Calculated properties

According to transition-state theory on rev-vdW-DF2//r2SCAN+rVV10, isopropoxodimethylaluminium adsorbed on amorphous SiO2 with 4.1 OH per 100 Å² of surface (cell footprint 1.45 nm², gas pressure set to 10 Pa) (remark: not checked against measurements; one patch of a glass that a learned potential made; the reference surface relaxed to a lower form; the slab has a lower form) has a log10 of the equilibrium site occupancy (fraction of sites) by the intact molecule at 250 °C, neglecting reactions of -1.2.
According to transition-state theory on rev-vdW-DF2//r2SCAN+rVV10, bis(ethylcyclopentadienyl)ruthenium adsorbed on a full inhibitor layer of hexamethyldisilazane (bound by SiMe3(NHSiMe3) → Si2C6H18N* + ½ H2; 1.7 per nm²) on pristine (100) surface of TiN (cell footprint 1.78 nm², gas pressure set to 10 Pa) (remark: not checked against measurements; its electronic state is in doubt; with estimated vibrations) has a log10 of the equilibrium site occupancy (fraction of sites) by the intact molecule at 250 °C, neglecting reactions of -6.6.
According to transition-state theory on rev-vdW-DF2//r2SCAN+rVV10, methoxo(methyl)bis(methylcyclopentadienyl)hafnium adsorbed on a full inhibitor layer of (dimethylamino)trimethylsilane (bound by SiMe3(NMe2) → SiC5H14N* + ½ H2; 2.0 per nm²) on clean W(110) surface (cell footprint 1.48 nm², gas pressure set to 10 Pa) (remark: not checked against measurements; with estimated vibrations) has a log10 of the equilibrium site occupancy (fraction of sites) by the intact molecule at 250 °C, neglecting reactions of -10.6.
At the transition-state theory on r2SCAN+rVV10 level, tetrakis(tert-butoxo)hafnium adsorbed on a full inhibitor layer of butanethiol (bound by BuSH → C4H9S* + ½ H2; 5.7 per nm²), less one molecule per cell, on clean Ru(0001) surface (cell footprint 1.57 nm², gas pressure set to 10 Pa) (remark: not checked against measurements; with estimated vibrations) shows a log10 of the equilibrium site occupancy (fraction of sites) by the intact molecule at 250 °C, neglecting reactions of -9.9.
At the transition-state theory on HSE06-D3(BJ)//r2SCAN+rVV10 level, tetrakis(dimethylamido)hafnium adsorbed on a full inhibitor layer of butylamine (bound by BuNH2 → C4H11N*; 1.7 per nm²), less one molecule per cell, on amorphous Si3N4 with 4.3 NH2 and 4.3 NH per nm² (1.16 nm² cell, gas at 10 Pa) (remark: not checked against measurements; one patch of a glass that a learned potential made; the slab has a lower form; with estimated vibrations) shows a log10 of the equilibrium site occupancy (fraction of sites) by the intact molecule at 250 °C, neglecting reactions of -5.3.
At the transition-state theory on HSE06-D3(BJ)//r2SCAN+rVV10 level, tetrakis(ethylmethylamido)hafnium adsorbed on a full inhibitor layer of butanethiol (bound by BuSH + OH* → C4H9S* + H2O; 3.3 per nm²), less one molecule per cell, on amorphous HfO2 with 6.7 OH per 100 Å² of surface (cell footprint 1.19 nm², gas pressure set to 10 Pa) (remark: not checked against measurements; one patch of a glass that a learned potential made; with estimated vibrations) shows a log10 of the equilibrium site occupancy (fraction of sites) by the intact molecule at 250 °C, neglecting reactions of -5.5.
According to transition-state theory on HSE06-D3(BJ)//r2SCAN+rVV10, W(CO)6 adsorbed on a full inhibitor layer of aniline (bound by aniline + OH* → C6H6N* + H2O; 4.5 per nm²), less one molecule per cell, on amorphous Al2O3 with 7.2 OH per 100 Å² of surface (cell footprint 1.11 nm², gas pressure set to 10 Pa) (remark: not checked against measurements; one patch of a glass that a learned potential made; the slab has a lower form; with estimated vibrations) has a log10 of the equilibrium site occupancy (fraction of sites) by the intact molecule at 250 °C, neglecting reactions of -7.8.
According to transition-state theory on r2SCAN+rVV10, bis(ethylcyclopentadienyl)ruthenium adsorbed on a full inhibitor layer of trichloro(propyl)silane (bound by Si(nPr)Cl3 → SiC3H7Cl2* + Cl*; 2.0 per nm²), less one molecule per cell, on bare Cu(111) (1.48 nm² cell, gas at 10 Pa) (remark: not checked against measurements; with estimated vibrations) has a log10 of the equilibrium site occupancy (fraction of sites) by the intact molecule at 250 °C, neglecting reactions of -2.9.
According to transition-state theory on r2SCAN+rVV10, H2 adsorbed on bare tetragonal W2N(001), of the β-Mo2N type (cell footprint 1.46 nm², gas pressure set to 10 Pa) (remark: not checked against measurements; the adsorbed molecule has a nearly broken bond; the slab has a lower form) has a log10 of the equilibrium site occupancy (fraction of sites) by the intact molecule at 250 °C, neglecting reactions of -2.9.
According to transition-state theory on HSE06-D3(BJ)//r2SCAN+rVV10, HfCl4 adsorbed on a full inhibitor layer of trimethoxy(propyl)silane (bound by Si(nPr)(OMe)3 + H* → SiC5H13O2* + CH4O; 2.3 per nm²), less one molecule per cell, on hydroxylated m-ZrO2(-111) slab carrying 4.5 bridging OH per nm² (cell footprint 1.33 nm², gas pressure set to 10 Pa) (remark: not checked against measurements; with estimated vibrations) has a log10 of the equilibrium site occupancy (fraction of sites) by the intact molecule at 250 °C, neglecting reactions of 0.0.
According to transition-state theory on rev-vdW-DF2//r2SCAN+rVV10, MoCl5 adsorbed on a full inhibitor layer of butylphosphonic acid (bound by BuPO3H2 + OH* → PC4H10O3* + H2O; 4.7 per nm²), less one molecule per cell, on amorphous Ta2O5 with 4.7 OH per 100 Å² of surface (cell footprint 1.27 nm², gas pressure set to 10 Pa) (remark: not checked against measurements; one patch of a glass that a learned potential made; the reference layer relaxed to a lower form; the slab has a lower form; with estimated vibrations) has a log10 of the equilibrium site occupancy (fraction of sites) by the intact molecule at 400 °C, neglecting reactions of -7.0.
According to transition-state theory on optB88-vdW//r2SCAN+rVV10, bis(ethylcyclopentadienyl)ruthenium adsorbed on a full inhibitor layer of aniline (bound by aniline → C6H6N* + ½ H2; 3.4 per nm²) on bare WC(0001), ending in W (cell footprint 0.88 nm², gas pressure set to 10 Pa) (remark: not checked against measurements; crowded by its periodic images; with estimated vibrations) has a log10 of the equilibrium site occupancy (fraction of sites) by the intact molecule at 250 °C, neglecting reactions of -2.8.